DFT results

Task: estimate the MACE-MPA-0 (machine-learned potential) result for Hf2CoPtSi4 (Pm) (under biaxial strain of +1.5% in the (001) plane) (remark: doubtful: it relaxed to a cell whose proportions differ from the given one's by over 8%).
Answer: volume 15.9 Å³/atom

Q: What does PET-OMAD-S (machine-learned potential) give for Ti4VCN4 (Immm)?
A: The volume is 9.2 Å³/atom.

Task: estimate the PBE+D3(BJ) result for SnZnO2 (Pm) (at p = 16 GPa).
Answer: volume 12.5 Å³/atom

Q: What does optB88-vdW give for Pb2Zn2Se2TeS (P3m1)?
A: The volume is 31.4 Å³/atom.

Q: What does GGA-PBEsol give for TaAs (I4_1md)?
A: The volume is 17.1 Å³/atom.

Q: What does GGA-PBEsol give for Ga3AlO6 (R3)?
A: The volume is 9.6 Å³/atom.

Q: What does PET-OMAD-S (machine-learned potential) give for Ge3Si3N8 (C2) (uniaxially strained by -3% along [001])?
A: The volume is 10.3 Å³/atom.

Q: What does GGA-PBEsol give for Pb3ZrRu2O9 (Cmmm)?
A: The volume is 12.8 Å³/atom.